Calculated properties

Compound, Space group, System, Method, Remark, Result
FeSc3O, No. 221, -, r²SCAN, -, lowest optical phonon at the zone centre (negative if imaginary) 124.5 cm⁻¹
Zn2SrTeO6, No. 148, -, GGA-PBEsol, -, volume 13.7 Å³ per atom
ordered Sc0.25Ga0.5Al0.25N, No. 111, -1.6% biaxial strain in the (100) plane, WC, -, calculated band gap 2.51 eV
Nb2YGe2, No. 139, on the lattice of YV2Ge2, PET-OMat-S (machine-learned potential), -, lowest optical phonon at the zone centre (negative if imaginary) 158.0 cm⁻¹
InFe2MoN, No. 123, -, r²SCAN, without LO-TO splitting, highest zone-center phonon frequency 521 cm⁻¹
Ba2CdO3, P-3m1, -, SevenNet-0 (machine-learned potential), -, lowest optical phonon at the zone centre (negative if imaginary) 49.35 cm⁻¹
NiMo, No. 51, +4.5% shear strain between [001] and [100], GGA-PBEsol, without LO-TO splitting, highest zone-center phonon frequency 270 cm⁻¹
ordered SbSeBr0.25Cl0.75, No. 156, -3.6% uniaxial strain along [1-100], rVV10, without LO-TO splitting, highest zone-center phonon frequency 212 cm⁻¹
ZrWFe2, P4/mmm, -, PET-OMat-S (machine-learned potential), -, formation energy 0.01 eV per atom
RbBa2TlI6, R3, -, r²SCAN, doubtful, hole mass (harmonic mean over directions) 3.224 m_e
Hf2Mn3Fe, R-3m, +2% uniaxial strain along [0001], optB86b-vdW, -, density of states within about 0.2 eV of the Fermi level 0.984 states/eV per atom; spin polarisation near the Fermi level -4.03 %; largest spin moment on one atom 1.430 μB
Pb4SiGe5, Cm, -, AM05, -, density of states within about 0.2 eV of the Fermi level 0.130 states/eV per atom